DFT results

Crystal & System & Functional & Remark & ¹⁷O quadrupolar coupling constant C_Q [MHz] & Asymmetry parameter η of the electric field gradient tensor \\
\hline
InGaZnO$_4$ with an amorphous structure & O atom (bonded to 2 In and 1 Ga; 3.59 Å from the defect) at an O vacancy holding two H (charge +2; as one H on metal and a hydroxyl; the missing O was bonded to 3 In and 1 Zn; nearest metals In at 1.8 Å, Zn at 2.0 Å, In at 2.4 Å, In at 2.6 Å and Ga at 3.5 Å) & r2SCAN meta-GGA & such values missed their lab check; a learned potential made the glass; includes a lasting rearrangement of the glass & 5.81 & 0.30 \\